| formula | space group | system | theory | ∫(ρ↑ − ρ↓) dV over the atom's Voronoi cell [electrons] |
|---|---|---|---|---|
| diamond cubic Si | Fd-3m | interstitial Ru, charge +1, spin 1/2, about D2d symmetry, nucleus: Si with 4 Si at 2.35 Å, 5.95 Å from the atom with the most spin, mean of 4 alike | DD-PBE0 on HSE06 geometries | 0.006 |
| 4H-SiC | P63mc | Cr on Si's site, 4H polytype, charge -2, spin 2, on the quasi-cubic site of Si, about C3v symmetry, nucleus: C with 4 Si at 1.86 to 1.90 Å, 4.78 Å from the atom with the most spin, mean of 6 alike | r2SCAN on HSE06 geometries | 0.012 |